First-principles data

DFT (LDA) run on ZrPdSi (space group Pnma), neutral Pd-on-Zr antisite, 24-atom cell, from the pure elements finished: E_f = 2.23 eV